{"compound": "YMg2In3 intermetallic", "space_group": "#65", "method": "isotropic Eliashberg theory in r2SCAN", "isotropic Eliashberg Tc [K]": 0.0}
{"compound": "Pr4As3Se", "space_group": "Cmmm", "method": "isotropic Eliashberg theory in r2SCAN", "isotropic Eliashberg Tc [K]": 0.0}
{"compound": "niobium aluminum carbide (Nb4AlC3)", "space_group": "#194", "method": "isotropic Eliashberg theory in r2SCAN", "isotropic Eliashberg Tc [K]": 0.3}
{"compound": "V3S", "space_group": "I-42m", "method": "isotropic Eliashberg theory in r2SCAN", "isotropic Eliashberg Tc [K]": 4.6}